DFT results

crystal & system & theory & remark & result \\
\hline
hydroxylated monoclinic HfO2(001), with 7.6 bridging OH per nm² & Si atom (bonded to 4 F, and to O of the surface) of intact adsorbed SiF4, coverage 0.95 per nm² & HSE06 ΔSCF on r2SCAN+rVV10 geometries & not checked against measurements & ΔE_B(Si 2p3/2) relative to Si bound to 4 F in SiF4(g) -3.13 eV \\
bare Si(100) p(2×2) surface with tilted dimers & Si atom (bonded to 2 H and 2 N, and to Si of the surface) of intact adsorbed SiH2(NEt2)2, at a coverage of 0.42/nm² & PBEsol ΔSCF on r2SCAN+rVV10 geometries & not checked against measurements; partly dissociated, with a bond stretched by over 18%; at best metastable, as a reacted form is lower & Si 2p3/2 XPS binding-energy shift referenced to Si bonded to 2 H and 2 N in gaseous H2Si[N(C2H5)2]2 -0.73 eV \\
hydroxylated m-ZrO2(-111) slab with 4.5 bridge-bonded OH per nm² of surface & Si atom (bonded to 4 Cl, and to 2 O of the surface) of intact adsorbed SiCl4, at a coverage of 0.75/nm² & PBEsol ΔSCF on r2SCAN+rVV10 geometries & not checked against measurements; partly dissociated, with a bond stretched by over 18%; a bond of the surface opens & ΔE_B(Si 2p3/2) relative to Si bound to 4 Cl in SiCl4(g) -2.45 eV \\